RuB (I41md) by DFT (r2SCAN) => total magnetic moment per atom 0.00 Bohr magnetons per atom